## molybdenum thermal ALD on Mo(110), precursor Mo(CO)6, second reactant NH3, third reactant H2, doses: 10 Pa for 2 s then 100 Pa for 10 s then 100 Pa for 10 s, with 5 s purges
a mean-field microkinetic model on r2SCAN+rVV10//rev-vdW-DF2 (worse than guessing on published processes) results
remark: this model missed its lab check; the model has no sink for the precursor's carbon, so any that stays limits growth; saturation is unsure, as dense layers rebuild the surface; no growth of Mo, with solid C favoured; that may be false, as this functional puts deposition too far uphill
net Mo growth per cycle at 100 °C: 0.0076 atoms/nm²